Computed values

formula & space group & system & functional & result \\
\hline
ordered In$_{0.6}$Al$_{0.4}$P & Cm, monoclinic & (010) facet, film 6.1 angstroms in thickness & HSEsol & ionization potential 5.92 eV \\
monazite EuPO$_4$ & - & - & HSE12s & largest spin moment on one atom 5.976 μB \\
V$_4$AlB$_5$ & Amm2, orthorhombic & - & r2SCAN meta-GGA & calculated band gap 0.00 eV \\
Ag5Au3Sn & Imm2 & - & PET-OMAD-S (machine-learned potential) & shear modulus (Hill average) 27.71 GPa; Young's modulus (Hill average) 77.06 GPa; highest zone-centre vibration of the computed cell 146.9 cm⁻¹; energy of mixing from Ag8Sn and Au8Sn in the I4/mmm structure -34.58 meV/atom; Poisson's ratio (Hill average) 0.391; longitudinal speed of sound in a polycrystal 3.412 km/s \\